DFT results

With r2SCAN, we obtain for iridium diffusing interstitially in Ti (titanium) in P63/mmc, No. 194 a m_Ir at the TS of 0 μB, a V_rel (saddle point) of 18.0 Å^3 and a minimum Ir-Ti distance at the transition state of 2.30 Å.